Computed values

- Te₂As₂S(010) surface (C2/m), 3.9 Å thick layer: DFT (PBE) specific surface energy 0.10 J/m²
- LaCuSb₂(100) surface (P4/nmm), 6.6 Å thick layer: DFT (PBE) E_vac − EF 3.99 eV
- B19 WIr (Pmma), (001) surface, 19.4 Å film: DFT (PBE) calculated band gap 0.00 eV
- FeCo, (110) surface slab, roughly 10 Å in thickness, outermost Co sites occupied by Ti: r2SCAN meta-GGA (remark: doubtful) magnetization M 1.58 μ_B/atom
- ScTaGaAl (Pmm2): MACE-MPA-0 (machine-learned potential) bulk elastic modulus 121 GPa
- Ga₂PN (C2/m): DFT-LDA near-Fermi-level density of states (DOS, window half-width ≈ 0.4 eV) 0.071 states/eV per atom
- LN(001) surface (C2/c), 9.8 Å thick layer: WC (remark: doubtful: it includes the strain energy of another functional's geometry) specific surface energy 2.48 J/m²
- CsCNS(100) surface (Pnma), 8.2 Å thick layer: r2SCAN meta-GGA valence band maximum below the vacuum level 5.68 eV
- HfPdSi(001) surface (Pnma), 7.6 Å thick layer: DFT (PBE) mean nearest-neighbour (NN) spacing 2.577 Å, extent of the slab's atomic coordinates along the surface normal 6.135 Å, minimum nearest-neighbour distance 2.488 Å
- Cd₄Se₃S (P4̄3m): DFT (PBE) maximum zone-centre vibrational frequency of the computational cell 238.8 cm^-1, ΔH_mix relative to CdSe (F4̄3m) and CdS (F4̄3m) 4.318 meV atom⁻¹
- SnSSe (C2/m): HSE06 hybrid DFT calculated direct gap Eg,dir 1.785 eV
- Hf₃SnC₄ (P4̄3m): DFT (PBE) hole effective mass mh* harmonically averaged over directions 0.999 m_0, modulus of rigidity (Hill average) 44.70 GPa, Hill-averaged Young's modulus 121.5 GPa, maximum zone-centre vibrational frequency of the computational cell 686.9 cm^-1, ΔH_mix relative to HfC (F4̄3m) and SnC (F4̄3m) 63.15 meV atom⁻¹
- Ga₆AsP₃Sb₂ (P1): DFT (PBE) hole effective mass mh* harmonically averaged over directions 0.119 m_0
- GeSi₃C₃Sn(010) surface (Cm), 10.3 Å thick layer: DFT (PBEsol) mean nearest-neighbour (NN) spacing 1.958 Å, extent of the slab's atomic coordinates along the surface normal 9.237 Å, minimum nearest-neighbour distance 1.788 Å
- Ag₂AlInW₄O₁₆ (P2): SCAN conduction-band effective mass 3.11 m_0
- dimanganese arsenide(100) surface (P4/nmm), 7.1 Å thick layer: DFT (PBEsol) near-Fermi-level density of states (DOS, window half-width ≈ 0.2 eV) 0.733 states/eV per atom, spin polarisation of the electronic states near the Fermi level -0.88 %, largest on-site spin moment 2.894 μ_B